Computed values

- (0 0 1) GdMg₂Ru surface in Cmcm, no. 63: r²SCAN work function 3.46 eV
- (1 1 0) TiNiRh₂ surface in P4/mmm, no. 123: r²SCAN work function 4.19 eV
- (1 3 1) Ti₃MoRe₂ surface in Cmmm, no. 65: r²SCAN work function 4.63 eV
- (101̄3) Ti₃MoIr₂ surface in P3̄m1, no. 164: r²SCAN work function 4.37 eV
- (0 1 0) ZrOsH₃ surface in Cmcm, no. 63: r2SCAN+rVV10 work function 3.57 eV
- (1 1 2) LaIr₂Al₉ surface in I4₁/amd, no. 141: r²SCAN work function 4.05 eV
- (0 6 1) La₂Pd₃Al₂ surface in Cmcm, no. 63: r²SCAN work function 3.38 eV
- (1 1 3̄) Ca₂Pd₂Sb surface in C2/c, no. 15: r²SCAN work function 3.56 eV
- (1 1 4) La₃Ti₂N₆ surface in I4/mmm, no. 139: r²SCAN work function 2.54 eV
- (1 1 1) YHf₃N surface in Pm3̄m, no. 221: r²SCAN work function 3.85 eV
- (112̄2) Sc₃Hf₂Sb₃ surface in P6₃/mcm, no. 193: r²SCAN work function 3.57 eV
- (1 5 1) Y₂InGe₂ surface in Cmmm, no. 65: r²SCAN work function 3.46 eV
- (1 0 1) Sc₃Ag₄Al₄ surface in Immm, no. 71: r²SCAN work function 3.25 eV
- (112̄3) Tb₂FeCo₃ surface in R3̄m, no. 166: r²SCAN work function 3.37 eV
- (3 1 1) Zr₃GeSi surface in Cmmm, no. 65: r²SCAN work function 3.69 eV
- ZrB4 in P4/mbm, (111) surface: r2SCAN+rVV10 work function 3.70 eV
- (1 1 6) HfCo₂Al₅ surface in I4/mmm, no. 139: r²SCAN work function 4.27 eV
- (1 5 0) Ti₃GaC surface in Cmcm, no. 63: PBEsol work function 3.79 eV
- (112̄0) ThSi₂ surface in P6/mmm, no. 191: r²SCAN work function 3.70 eV
- Zr3In in Pm-3m, (111) surface: r²SCAN work function 4.11 eV
- Hf4GaP in P4/mcc, (211) surface: r2SCAN+rVV10 work function 4.18 eV
- (202̄1) WRu₃ surface in P6₃/mmc, no. 194: r²SCAN work function 4.84 eV
- (1 0 1̄) ScSe₃ surface in P2₁/m, no. 11: r2SCAN+rVV10 work function 5.62 eV
- (112̄3) CaCu₃S₃ surface in R3̄, no. 148: r²SCAN work function 4.77 eV
- (1 0 0) La₃CuSi₂ surface in Pnma, no. 62: r2SCAN+rVV10 work function 3.02 eV
- (1 0 2) stannite-type Cu₂HgSnTe₄ surface: r2SCAN+rVV10 work function 5.13 eV
- B82-Zr2Al in P63/mmc, (10-12) surface: r2SCAN+rVV10 work function 3.86 eV
- (1 1 0) Co₂AlGe surface in Fm3̄m, no. 225: r²SCAN work function 4.67 eV
- (1 0 1) ThMoSi₂ surface in Pnma, no. 62: r2SCAN+rVV10 work function 3.63 eV
- (2 1 1) β-Mn-type W₃Al₂C surface: r²SCAN work function 4.18 eV
- ScPd6Cu in Fm-3m, (110) surface: r²SCAN work function 4.47 eV
- (1 0 9) Fe₅Ni₄ surface in I4/mmm, no. 139: r²SCAN work function 4.87 eV